Computed values

| compound | symmetry | theory | remark | Si5C3Ge2–Si5C3Sn2 mixing energy (Cm endmembers as reference) [meV per atom] |
|---|---|---|---|---|
| Si5C3SnGe | #8 | PBEsol | doubtful: the cell and its end members may not have kept one structure | 13.61 |